DFT results

Formula	Symmetry	expt.	Method	Result
Al<sub>4</sub>As<sub>2</sub>Ga<sub>3</sub>InP<sub>6</sub>	Pm	-	GFN1-xTB (tight binding)	volume per atom 22.4 Å³/atom
Ba2CaMoO6	I4/m	-	DFT-HSE06	computed largest energy gap near the Fermi level 3.538 eV; computed gap between the highest occupied and lowest unoccupied levels 3.538 eV
Pb5S3Te2	R-3m	-	DFT-PBEsol	computed energy band gap 0.33 eV
Re2N	P63/mmc	Re2N (phase not stated): formation enthalpy = 4.1 kJ/mol (298 K)	DFT-PBEsol	ΔE<sub>f</sub> -0.10 eV/atom